{"compound": "gas-phase dissociative ionization e⁻ + GaMe(NMe2) → GaMe⁺ + NMe2 + 2 e⁻", "method": "CCSD(T)//ωB97X-D3(BJ)", "remark": "not checked against measurements", "thermodynamic threshold (T = 0 K) [eV]": 9.50}
{"compound": "the gas-phase dissociative electron attachment e⁻ + Ru(OH)3 → Ru(OH)2⁻ + OH", "method": "r2SCAN-D4//ωB97X-D3(BJ)", "remark": "not checked against measurements", "thermodynamic threshold (T = 0 K) [eV]": 1.74}
{"compound": "electron-induced heterolytic cleavage BOCl2 → BCl2⁺ + O⁻ in the gas phase", "method": "CCSD(T)//ωB97X-D3(BJ)", "remark": "not checked against measurements", "thermodynamic threshold (T = 0 K) [eV]": 11.69}
{"compound": "gas-phase dissociative electron attachment e⁻ + RhMe(CO)2 → Rh(CO)2 + CH3⁻", "method": "PBE0-D3(BJ)//ωB97X-D3(BJ)", "remark": "not checked against measurements", "thermodynamic threshold (T = 0 K) [eV]": 2.29}
{"compound": "gas-phase dissociative attachment (e + PO(OH)2 → O + P(OH)2⁻, anion made up of weakly associated fragments)", "method": "ωB97M-V//ωB97X-D3(BJ)", "remark": "not checked against measurements; a ground state's spin is unsure", "thermodynamic threshold (T = 0 K) [eV]": 4.82}
{"compound": "SnF2I⁻ formation by electron attachment to gas-phase SnF3I with loss of a neutral fluorine atom", "method": "PBE0-D3(BJ)//ωB97X-D3(BJ)", "remark": "not checked against measurements", "thermodynamic threshold (T = 0 K) [eV]": 0.44}
{"compound": "the gas-phase dissociative electron attachment e⁻ + NO3 → NO2⁻ + O", "system": "parent molecule: the neutral radical of the nitrato ligand", "method": "B2GP-PLYP-D3(BJ)//ωB97X-D3(BJ)", "remark": "not checked against measurements", "thermodynamic threshold (T = 0 K) [eV]": -0.25}
{"compound": "gas-phase dissociative ionization e⁻ + Ga(C5Me5)Me2 → GaMe2 + C5Me5⁺ + 2 e⁻", "method": "ωB97M-V//ωB97X-D3(BJ)", "remark": "not checked against measurements", "thermodynamic threshold (T = 0 K) [eV]": 9.52}
{"compound": "gas-phase dissociative ionization e⁻ + GeMe3(SiMe3) → GeMe2(SiMe3)⁺ + CH3 + 2 e⁻", "method": "ωB97M-V//ωB97X-D3(BJ)", "remark": "not checked against measurements", "thermodynamic threshold (T = 0 K) [eV]": 9.25}
{"compound": "gas-phase dissociative electron attachment e⁻ + GeH3Me → GeH2Me⁻ + H", "method": "ωB97M-V//ωB97X-D3(BJ)", "remark": "not checked against measurements", "thermodynamic threshold (T = 0 K) [eV]": 2.16}
{"compound": "gas-phase dissociative electron attachment e⁻ + AlMe2(SMe) → AlMe(SMe) + CH3⁻", "method": "ωB97M-V//ωB97X-D3(BJ)", "remark": "not checked against measurements", "thermodynamic threshold (T = 0 K) [eV]": 3.55}
{"compound": "the gas-phase dissociative ionization e⁻ + SiH2(iPr) → SiH(iPr) + H⁺ + 2 e⁻", "method": "ωB97M-V//ωB97X-D3(BJ)", "remark": "not checked against measurements", "thermodynamic threshold (T = 0 K) [eV]": 16.18}
{"compound": "the gas-phase dissociative ionization e⁻ + InCl2(AsH3) → InCl2⁺ + AsH3 + 2 e⁻", "method": "B2GP-PLYP-D3(BJ)//ωB97X-D3(BJ)", "remark": "not checked against measurements", "thermodynamic threshold (T = 0 K) [eV]": 8.55}
{"compound": "dissociative ionization of gaseous IrCl3(NH2) by electron impact to give IrCl3 + NH2⁺ + 2 e⁻", "method": "CCSD(T)//ωB97X-D3(BJ)", "remark": "not checked against measurements", "thermodynamic threshold (T = 0 K) [eV]": 13.78}
{"compound": "the gas-phase dissociative electron attachment e⁻ + RuO3F → RuO2F⁻ + O", "method": "CCSD(T)//ωB97X-D3(BJ)", "remark": "not checked against measurements; some of this molecule's thresholds have a large triples correction", "thermodynamic threshold (T = 0 K) [eV]": 0.15}
{"compound": "the gas-phase dissociative electron attachment e⁻ + AlH → Al + H⁻", "method": "CCSD(T)//ωB97X-D3(BJ)", "remark": "not checked against measurements", "thermodynamic threshold (T = 0 K) [eV]": 2.34}
{"compound": "gas-phase dissociative electron attachment e⁻ + Cu(dmap)2 → Cu(dmap)⁻ + dmap", "system": "dmap: 1-dimethylamino-2-propoxo", "method": "r2SCAN-D4//ωB97X-D3(BJ)", "remark": "not checked against measurements", "thermodynamic threshold (T = 0 K) [eV]": 3.15}
{"compound": "dissociative electron attachment to gas-phase PtCl(CO)2 yielding Cl⁻ and Pt(CO)2", "method": "ωB97M-V//ωB97X-D3(BJ)", "remark": "not checked against measurements", "thermodynamic threshold (T = 0 K) [eV]": -1.45}
{"compound": "the gas-phase ion-pair formation e⁻ + MoF3 → MoF2⁺ + F⁻ + e⁻", "method": "CCSD(T)//ωB97X-D3(BJ)", "remark": "not checked against measurements", "thermodynamic threshold (T = 0 K) [eV]": 10.92}
{"compound": "gas-phase dissociative ionization e⁻ + SnH3(NHtBu) → SnH2(NHtBu) + H⁺ + 2 e⁻", "method": "ωB97M-V//ωB97X-D3(BJ)", "remark": "not checked against measurements", "thermodynamic threshold (T = 0 K) [eV]": 16.51}
{"compound": "the gas-phase ion-pair formation e⁻ + Mo(NtBu)2(NMe2) → Mo(NtBu)(NMe2)⁻ + NtBu⁺ (rearranged) + e⁻", "method": "r2SCAN-D4//ωB97X-D3(BJ)", "remark": "not checked against measurements", "thermodynamic threshold (T = 0 K) [eV]": 10.15}
{"compound": "gas-phase DI channel e⁻ + PdH2 → 2e⁻ + PdH⁺ + H", "method": "CCSD(T)//ωB97X-D3(BJ)", "remark": "not checked against measurements; a species has a lower, rearranged form", "thermodynamic threshold (T = 0 K) [eV]": 9.59}
{"compound": "gas-phase ion-pair formation e⁻ + TiCpMe → TiCp⁺ + CH3⁻ + e⁻", "method": "r2SCAN-D4//ωB97X-D3(BJ)", "remark": "not checked against measurements", "thermodynamic threshold (T = 0 K) [eV]": 8.47}
{"compound": "gas-phase ion-pair formation e⁻ + AlMe(NH2) → Al(NH2)⁺ + CH3⁻ + e⁻", "method": "CCSD(T)//ωB97X-D3(BJ)", "remark": "not checked against measurements", "thermodynamic threshold (T = 0 K) [eV]": 10.05}